r2SCAN+SOC run on Ba2Al7Ge [P-4m2, No. 115] finished: density of states within about 0.4 eV of the Fermi level = 0.260 states/eV per atom
vdW-DF2 run on CuTi2Sb3 [P-4m2, No. 115], tin-on-antimony substitution (5-fold site), 1 in 12 finished: density of states within about 0.4 eV of the Fermi level = 0.761 states/eV per atom
GGA-PBEsol run on Pt8In2P [P4/mmm, No. 123], neutral phosphorus antisite on the platinum site (site 3 of 3), 33-atom cell finished: density of states within about 0.4 eV of the Fermi level = 0.359 states/eV per atom
r2SCAN+SOC run on WIr2Al8 [Immm, No. 71] finished: density of states within about 0.4 eV of the Fermi level = 0.245 states/eV per atom
r2SCAN+D3(BJ) run on NbTe5 [Cmcm, No. 63], neutral vacancy on the tellurium sublattice (6-fold site), 36-atom cell finished: density of states within about 0.4 eV of the Fermi level = 0.374 states/eV per atom
HSEsol run on Fe3CoPtNi3 [Fmmm, No. 69], neutral vacancy on the iron sublattice (next to 2 Co, 2 Fe, 6 Ni and 2 Pt), 32-atom cell finished: density of states within about 0.4 eV of the Fermi level = 0.255 states/eV per atom, spin polarisation near the Fermi level = -28.11 %, net spin moment of the cell = 53.26 μB, largest spin moment on one atom = 3.403 μB
r²SCAN run on SrAgIn2Sn [I4mm, No. 107], neutral tin antisite on the indium site, 25-atom cell finished: density of states within about 0.4 eV of the Fermi level = 0.245 states/eV per atom
HSE run on MgRh2BiO6 [R3], neutral O vacancy (3-fold site), 40-atom cell (remark: doubtful: the average over energy may be far from the value at the Fermi level itself, and can even change the other way) finished: density of states within about 0.4 eV of the Fermi level = 0.206 states/eV per atom
LAK run on Pt3Al [P4/mbm], Sn substituting for Pt (site 3 of 3), 1 in 24 finished: density of states within about 0.4 eV of the Fermi level = 0.395 states/eV per atom
HSE run on D019 Fe3Sn [P63/mmc], Zn substituting for Fe, 1 in 18 finished: density of states within about 0.4 eV of the Fermi level = 0.303 states/eV per atom, spin polarisation near the Fermi level = -26.88 %, net spin moment of the cell = 50.12 μB, largest spin moment on one atom = 3.150 μB
MVS run on Ba8RhPtAg2 [P2/m, No. 10] finished: density of states within about 0.4 eV of the Fermi level = 0.658 states/eV per atom
HISS run on Hf2Ti6C5 [Cm, No. 8], neutral titanium antisite on the hafnium site (4-fold site), 26-atom cell finished: density of states within about 0.4 eV of the Fermi level = 0.341 states/eV per atom
r²SCAN run on Lu3ScNi2Ga2 [I4mm, No. 107] finished: density of states within about 0.4 eV of the Fermi level = 0.521 states/eV per atom, energy of mixing from Sc2NiGa and Lu2NiGa in the P4/mmm structure = 4.990 meV/atom
mBEEF run on ZrTi3N4 [Pmmm] finished: density of states within about 0.4 eV of the Fermi level = 0.406 states/eV per atom
r²SCAN run on Ni2Cu13 [P-1, No. 2] finished: density of states within about 0.4 eV of the Fermi level = 0.404 states/eV per atom
r²SCAN run on Cd2Pt3Si [R-3m, No. 166] (remark: doubtful: the average over energy may be far from the value at the Fermi level itself, and can even change the other way) finished: density of states within about 0.4 eV of the Fermi level = 0.254 states/eV per atom
MS-PBEl run on MgRh2NiC [P4/mmm] finished: density of states within about 0.4 eV of the Fermi level = 0.409 states/eV per atom
GGA-PBEsol run on Sc3Au2Ga4 [C2/m, No. 12], silicon-on-gallium substitution (next to 1 Au and 2 Ga), 1 in 16 finished: density of states within about 0.4 eV of the Fermi level = 0.487 states/eV per atom
rev-vdW-DF2 run on Ti4AlC2S [P-6m2, No. 187], neutral vacancy on the titanium sublattice (site 1 of 2), 32-atom cell finished: density of states within about 0.4 eV of the Fermi level = 0.399 states/eV per atom
HSE12 run on La5Pb3Se [P6_3/mcm, No. 193] finished: density of states within about 0.4 eV of the Fermi level = 0.483 states/eV per atom
DFT-LDA run on Ta3NiS6 [P6_322, No. 182] finished: density of states within about 0.4 eV of the Fermi level = 0.563 states/eV per atom, spin polarisation near the Fermi level = -0.21 %, largest spin moment on one atom = 0.405 μB
SG4 run on Rh2Si [Pnma, No. 62] finished: density of states within about 0.4 eV of the Fermi level = 0.677 states/eV per atom
HISS run on Nb14WFe [P4/mmm, No. 123], neutral iron antisite on the niobium site (site 1 of 5), 32-atom cell finished: density of states within about 0.4 eV of the Fermi level = 0.854 states/eV per atom
AM05 run on Mg2YPd [Cmcm], Au substituting for Pd, 1 in 6 finished: density of states within about 0.4 eV of the Fermi level = 0.580 states/eV per atom
optPBE-vdW run on Si4CGe3 [P3m1, No. 156], boron-on-carbon substitution, 1 in 4 finished: density of states within about 0.4 eV of the Fermi level = 0.105 states/eV per atom
HSE run on TaNb5W4Mo4 [Amm2, No. 38] finished: density of states within about 0.4 eV of the Fermi level = 0.515 states/eV per atom, energy of mixing from Ta3W2Mo2 and Nb3W2Mo2 in the Fmmm structure = 0.246 meV/atom
HSE12 run on CoAu2Cu3Sn6 [P3m1, No. 156], zinc-on-copper substitution (next to 1 Co, 1 Cu and 6 Sn), 1 in 9 finished: density of states within about 0.4 eV of the Fermi level = 0.328 states/eV per atom
MS2 run on Zr3PdAl3Ge2 [P31m], Si substituting for Ge, 1 in 6 finished: density of states within about 0.4 eV of the Fermi level = 0.636 states/eV per atom
HISS run on ScHf2Pt2 [P4/mbm, No. 127], neutral vacancy on the platinum sublattice, 30-atom cell finished: density of states within about 0.4 eV of the Fermi level = 0.713 states/eV per atom
GGA-PBEsol run on Zr8Ga4CN3 [P-3m1] finished: density of states within about 0.4 eV of the Fermi level = 0.346 states/eV per atom
DFT-LDA run on TaCoNiSi3 [R3m, No. 160] (remark: doubtful: the average over energy may be far from the value at the Fermi level itself, and can even change the other way) finished: density of states within about 0.4 eV of the Fermi level = 0.273 states/eV per atom
r²SCAN run on Y2Ru3PtSi4 [P-4m2, No. 115], neutral vacancy on the silicon sublattice (next to 2 Pt, 2 Ru and 1 Si), 30-atom cell finished: density of states within about 0.4 eV of the Fermi level = 0.471 states/eV per atom